Q: What does GGA-PBE give for IrAuGe2 (Pmn21)?
A: The electronic DOS in a window of about ±0.2 eV centered on the Fermi energy is 0.334 states/eV per atom.